First-principles data

## La₂Co₂PbSi (P4mm, No. 99)
MACE-MPA-0 (machine-learned potential) results
formation energy: -0.40 eV/atom

## Sn₂Ge₂SSe₃ (R3m, No. 160)
revTPSS results
remark: doubtful: it relaxed to a cell whose proportions differ from the given one's by over 8%
formation energy: -0.36 eV/atom

## Zn₂Al₂O₅ (Ima2, No. 46)
HSE06 hybrid DFT results
remark: doubtful: it includes the strain energy of another functional's geometry
formation energy: -2.31 eV/atom

## Na₂SnTeO₆ (R3, No. 146)
r2SCAN+D3(BJ) results
remark: doubtful: it includes the strain energy of another functional's geometry
formation energy: -1.73 eV/atom

## Ti6Ga2C (P4/mmm)
MACE-MPA-0 (machine-learned potential) results
formation energy: -0.51 eV/atom

## BaZn₄La (F4̄3m, No. 216)
r2SCAN meta-GGA results
formation energy: -0.18 eV/atom

## BaS2 (Immm)
WC results
formation energy: -1.60 eV/atom

## WMoRhCu (Pmmm, No. 47)
HSE06 hybrid DFT results
formation energy: 0.16 eV/atom

## LaLuO3 (P63/mmc)
HSE06 hybrid DFT results
formation energy: -3.59 eV/atom

## Hf₂W₂N₃ (Imm2, No. 44)
HSE06 hybrid DFT results
remark: doubtful: it includes the strain energy of another functional's geometry
formation energy: -0.77 eV/atom

## Au₂Bi₂O₂SSe (P4mm, No. 99)
r2SCAN meta-GGA results
remark: doubtful: it includes the strain energy of another functional's geometry
formation energy: -0.56 eV/atom

## ordered K₀.₅Rb₀.₅Au (P4/mmm, No. 123)
GGA-PBEsol results
formation energy: -0.11 eV/atom

## ordered AlAs₀.₄Sb₀.₆ (R3m, No. 160)
HSE06 hybrid DFT results
formation energy: -0.39 eV/atom

## Hf₂B₃C (Imm2, No. 44)
HSE06 hybrid DFT results
formation energy: -0.67 eV/atom

## Bi₃InSe₆ (R3m, No. 160)
rVV10 results
formation energy: -0.40 eV/atom

## Pt3Te2Se4 (Cm)
r2SCAN+D3(BJ) results
formation energy: -0.42 eV/atom

## KNaLiP (R3m, No. 160)
GGA-PBEsol results
formation energy: -0.37 eV/atom

## ZnHg₇SSe₇ (P3m1, No. 156)
r2SCAN meta-GGA results
formation energy: -0.31 eV/atom

## BaPdAlIn (R3m, No. 160)
r2SCAN meta-GGA results
formation energy: -0.60 eV/atom

## NaK₄NBr₂ (R3̄m, No. 166)
vdW-DF-C09 results
remark: doubtful: it includes the strain energy of another functional's geometry
formation energy: -0.86 eV/atom

## Cs5NaH4F2 (Cmmm)
GGA-PBEsol results
formation energy: -0.97 eV/atom

## CoNiZn₂ (P4/mmm, No. 123)
HSE06 hybrid DFT results
formation energy: -0.22 eV/atom

## InAl₅P₆ (R3, No. 146)
SCAN results
formation energy: -0.68 eV/atom

## Au8OF6 (R-3)
GGA-PBEsol results
formation energy: -0.24 eV/atom